Computed values

(0001) face of bare ruthenium, ordered monolayer of the alcohol C18H38O (R-OH → RO* + ½ H2, R = octadecyl), 5.29 molecules per square nanometre, with 1 in the computational cell
functional: rev-vdW-DF2
number of gauche defects in the chains: 0 per cell
avg. no. of bonds to substrate: 3 per molecule
mean bond length between adsorbate O and surface Ru: 2.19 Å

the reaction CCH2CH2CCCHCHC* → CCH2CH2C* + CCHCHC* on Ir(111)
functional: rev-vdW-DF2
r‡(C–C), breaking bond: 1.94 Å
magnitude of the TS imaginary frequency with the slab atoms held fixed: 584 cm⁻¹
net charge on the adsorbate at the saddle point (Bader partitioning): -0.97 e
ZPE difference between transition state and initial state: -0.10 eV

a-InGaZnO$_{4}$ (cooling rate 3 K/ps), In atom (bonded to 6 O; 3.47 Å from the defect) at interstitial H (charge -1; as H on metal; nearest metals Zn at 1.6 Å, Zn at 1.7 Å, Ga at 2.7 Å, In at 2.9 Å and In at 3.3 Å)
functional: LAK on r2SCAN geometries
remark: such values missed their lab check, which had only other elements; a learned potential made the glass; usually not the lowest form at this charge
C_Q (e²qQ/h) of ¹¹⁵In: -278 MHz

OH on Si-terminated Mo$_{3}$Si(110)
functional: r2SCAN+rVV10//rev-vdW-DF2
remark: the same calculation in rev-vdW-DF2 missed its lab check
formation energy w.r.t. H$_{2}$O(g) + H$_{2}$(g): -0.83 eV

bare TiN(100) slab, MoO2Cl2 adsorbed on a full inhibitor layer of butyltrihydroxysilane (bound by Si(nBu)(OH)3 → SiC4H11O3* + ½ H2; 5.6 per nm²), less one molecule per cell,, lateral cell area: 1.78 nm²
functional: r2SCAN+rVV10
remark: it binds more strongly between the inhibitors
smallest separation between an Cl atom of the molecule and an H atom of an inhibitor: 2.37 Å
smallest separation between an Mo atom of the molecule and an O atom of an inhibitor: 1.97 Å
precursor Mo height above the top non-hydrogen atom of the undisturbed layer: -3.2 Å
Bader charge of the adsorbate: -0.30 e

indium gallium oxide (amorphous, 2 In per 1 Ga), Ga atom (bonded to 5 O; 3.85 Å from the defect) at interstitial H (charge +1; as a hydroxyl; nearest metals In at 2.5 Å, In at 2.6 Å, Ga at 2.6 Å, In at 2.6 Å and In at 2.7 Å)
functional: LAK on r2SCAN geometries
remark: such values missed their lab check; a learned potential made the glass
⁷¹Ga quadrupolar coupling constant C_Q: -7.9 MHz

OSG (SiCOH) with one methyl group per three Si atoms (modeled as Si$_{30}$C$_{10}$O$_{55}$H$_{30}$), one HF molecule, one supercell's bottleneck, ring window of 10 Si + 10 O atoms, centered 2.62 Å from the nearest atom of the guest-free host, minimum contact distance d(H–H) = 2.14 Å
functional: rev-vdW-DF2 on r2SCAN+rVV10 geometries
remark: not checked against measurements; the glass is a bond-switching model
E$_{TS}$ − E$_{gas}$ for permeation (TS: highest point of the easiest path through the glass, gas: free-gas reference state): -0.13 eV
migration energy E$_{m}$ (deepest site to the peak of the lowest-barrier path across the glass): 0.37 eV

hydrolytic cleavage of the boron–oxygen bond of the B$_{2}$O$_{3}$ model compound B(OH)$_{2}$-OB(OH)$_{2}$ by H$_{3}$O⁺ in aqueous acid, 1 M etchant, 3 more waters treated explicitly, associative channel
functional: PBE0-D3(BJ)/SMD//B3LYP-D4
remark: this method missed its lab check; probably too high, as the hydronium must stay beside the bond
Gibbs free energy of the reactant complex relative to the separated reactants at 25 °C: 24.9 kJ mol⁻¹
ΔG of TS1 for B-O bond formation at 25 °C with respect to the separate reactants: 63.0 kJ mol⁻¹
ΔG(INT1, adduct) at 25 °C relative to separated reactants: 52.9 kJ mol⁻¹
Gibbs free energy of the second transition state (H transfer) relative to the separated reactants at 25 °C: 56.5 kJ mol⁻¹
Gibbs free energy of the second intermediate (adduct) relative to the separated reactants at 25 °C: 58.2 kJ mol⁻¹
Gibbs free energy of TS3 (B-O bond cleavage and H transfer) relative to the separated reactants at 25 °C: 63.1 kJ mol⁻¹

AlF/NiAl(110) with mixed Al/Ni termination
functional: r2SCAN+rVV10//rev-vdW-DF2
remark: the same calculation in rev-vdW-DF2 missed its lab check on binding energies
harmonic ΔG$_{ads}$ at 200 °C, 10 Pa: -1.55 eV
harmonic ΔG$_{ads}$ at 300 °C, 10 Pa: -1.32 eV
harmonic ΔG$_{ads}$ at 400 °C, 10 Pa: -1.09 eV

vacant Ru site on the Al/Ru-terminated (110) facet of Ru$_{2}$Al$_{3}$ (structure type Os$_{2}$Al$_{3}$), ideal truncation of the bulk crystal
functional: RPBE
remark: the same calculation in r2SCAN missed its lab check on pure metals' adatoms; this ideal face wouldn't be stable in equilibrium; uses lower magnetic states in which it wasn't relaxed
hopping barrier along [$\bar{1}$10]: 1.70 eV
effective diffusion barrier along [$\bar{1}$10], formation energy plus migration barrier, stoichiometric crystal at 300 °C: 2.18 eV

amorphous indium gallium zinc oxide with an atomic ratio of In:Ga:Zn = 5:1:6, O atom (bonded to 2 In and 1 Zn; 3.79 Å from the defect) at interstitial H (charge -1; as a hydroxyl; nearest metals Zn at 2.4 Å, Zn at 2.5 Å, In at 2.5 Å, Zn at 2.5 Å and In at 2.9 Å)
functional: DFT (r2SCAN)
remark: such values missed their lab check; a learned potential made the glass; metals trap two of the electrons, and in HSE06 such forms are almost never as stable as charge +1; includes a lasting rearrangement of the glass
¹⁷O QCC (C_Q): 4.37 MHz
quadrupolar asymmetry: 0.67

otherwise bromine-terminated Si(001) 2x1 surface, reaction Si2H6(g) → SiH3* + SiH3* (dissociative adsorption) at the two atoms of one dimer (bare Si and bare Si), 2.36 nm² slab cell
functional: HSE06-D3(BJ)//r2SCAN+rVV10 with a ωB97M-V cluster correction
remark: r2SCAN+rVV10 missed its lab check on barriers
activation energy from the adsorbed state: 0.86 eV
saddle-point energy relative to the separated reactants: 0.13 eV
reverse barrier: 2.79 eV
energetic span of the reaction path (largest rise from any state to a later one): 0.86 eV

(CH3)2NNH2* on Mo(110)
functional: RPBE//rev-vdW-DF2
remark: the same calculation in rev-vdW-DF2 missed its lab check
adsorption energy E$_{ads}$ (negative = bound): -0.61 eV
ΔE$_{f}$ (vs. CH$_{4}$(g), NH$_{3}$(g), H$_{2}$(g)): 3.30 eV

free-standing ZrO$_{2}$ slab (parent phase: polar orthorhombic Pca21, orientation: (111), cation layers: 5), polar c axis, coverage of 4 HF per 46 Å² on each face
functional: r2SCAN+rVV10
remark: not checked against measurements; some molecules are loosely bound and turn easily; sensitive to the arrangement of H; the k-mesh can miss a band edge
electron affinity from the bulk CBM at the positive polar surface: 2.20 eV
E$_{ea}$ relative to the bulk conduction-band edge (negatively polarised face): 4.46 eV

amorphous In-Ga oxide (In:Ga = 3:1), O atom (neighbours In at 1.99 Å (which has 4 O), In at 2.05 Å (5 O), In at 2.13 Å (6 O); 2.01 Å from the defect) at an O vacancy (charge +2; the missing O was bonded to 3 In; nearest metals In at 2.2 Å, In at 2.3 Å, In at 2.3 Å, In at 3.6 Å and In at 3.6 Å)
functional: HSE06 ΔSCF on r2SCAN geometries
remark: not checked against measurements; a learned potential made the glass; without the cell's charged background, about 0.2 eV higher per unit of positive charge
core-electron binding energy shift ΔCEBE of O 1s from the O mean in the defect-free film: 0.25 eV

non-crystalline SiO$_{2}$ with 1 mol of OH per 6 mol of Si (simulation cell Si$_{36}$O$_{75}$H$_{6}$), reaction Si-O + HCl → Si-Cl + H-O of one molecule with one Si-O bond, for one representative 1.6 Å Si–O bond, attacked Si coordinated by 4 O, leaving O by 2 Si, Si–O–Si angle 150°
functional: transition-state theory on r2SCAN+rVV10
remark: not checked against measurements; the glass is a bond-switching model; no tunnelling or back reaction
pre-exponential factor including the ZPE term at 25 °C (log10 of the value in s⁻¹): 10.6
log10(k/s⁻¹) at 400 °C, with the molecule already next to the bond: -4.7
log10 of the number of reactions per bond per second at 400 °C when equilibrated with the gas at 1 bar: -8.3
pre-exponential factor including the ZPE term at 400 °C (log10 of the value in s⁻¹): 10.9
log10(k/s⁻¹) at 900 °C, with the molecule already next to the bond: 2.0
log10 of the number of reactions per bond per second at 900 °C when equilibrated with the gas at 1 bar: -2.6

3R-molybdenum disulfide (R3m, rhombohedral), Fe in an interstitial position (Fe$_\text{i}$)
functional: G0W0@r2SCAN + r2SCAN+rVV10 relaxation energies
remark: a lower state may be missing; less sure for a partly filled d or f shell; a charge may not be stable; not converged with the cell's size; not checked against measurements
(1-/2-) thermodynamic transition level above the valence band edge: 1.38 eV

interstitially incorporated Co in amorphous Al$_{2}$O$_{3}$, in charge state 0, mean value across supercells
functional: HSE06 on r2SCAN geometries
remark: not checked against measurements; a learned potential made the glass; charge or spin leaves the guest in some cells; an electronic state is unsure
E$_{m}$ for migration 10 Å away from the lowest-energy site: 2.12 eV

reaction Hf(N(CH3)2)2(NH2)* → Hf(HN(CH3)2)(N(CH3)2)(NH)* on Hf/N-terminated HfN(100)
functional: harmonic transition-state theory on rev-vdW-DF2
remark: this method missed its lab check on barriers; the program warned about an electronic state
log10 of the forward rate constant in s⁻¹ at 200 °C: 3.6
log10 of the forward rate constant in s⁻¹ at 300 °C: 5.5
log10 of the forward rate constant in s⁻¹ at 400 °C: 6.9
log10(k$_{rev}$/s⁻¹) at 300 °C: 8.4

the gas-phase dissociative electron attachment e⁻ + MoO2Br → MoO2 + Br⁻
functional: ωB97M-V//ωB97X-D3(BJ)
remark: not checked against measurements
thermodynamic threshold energy at 0 K: 0.59 eV

alpha-quartz silica, H-O pair (H$_\text{i}$–O$_\text{i}$), M$_{tot}$ = 0 μ_B at q = +1, M$_{tot}$ = 1 μ_B at q = 0, metastable state at q = 0
functional: DD-r2SCAN
remark: a lower electronic state was found; one vibration describes it poorly; such barriers missed their lab check, and real ones can be far lower
Marcus barrier for electron capture in charge state +1: 0.21 eV
classical barrier for hole capture at charge state 0 (configuration-coordinate diagram): 0.04 eV
Marcus barrier for valence-band hole capture by the 0 charge state: 0.09 eV

RuO$_{4}$ on the clean Ta-terminated (0001) surface of θ-TaN, intact molecule, surface coverage 1.12 nm^-2
functional: r2SCAN+rVV10
remark: partly dissociated, with a bond stretched by over 18%; the surface is metastable, as it has a lower form; at best metastable, as a reacted form is lower in r2SCAN+rVV10
shortest bond length between an O atom of the adsorbate and an Ta atom of the surface: 2.08 Å
maximum adsorption-induced Ru–O bond length change: 0.427 Å

sixth transition state in the aqueous cleavage of the Si-N bond of Si(NH2)3-NHSiH3 (a cluster model of silicon nitride) by water (helped by NH4⁺), 3 further explicit waters, etchant at 1 mol/L, associative path; at this point: Si-N breaks
functional: ωB97M-V/SMD//B3LYP-D4
Wiberg bond index of the Si–N bond to the leaving group: 0.18
IAO atomic charge at the Si centre: 1.74 e
net atomic charge of the leaving N from IAO population analysis: -0.98 e

a-HfO$_{2}$ with a surface OH coverage of 6.7 per nm², reaction HfCl4 → HfCl3* + Cl* at a full inhibitor layer of methanesulfonic acid (bound by MeSO3H + OH* → CH3SO3* + H2O; 4.2 per nm²), less one molecule per cell,, lateral cell area: 1.19 nm²
functional: r2SCAN+rVV10
remark: one patch of a glass that a learned potential made; the reference layer relaxed to a lower form
net Bader charge of the reacting O atom at the TS: -1.32 e
net Bader charge of the reacting Cl atom at the TS: -0.70 e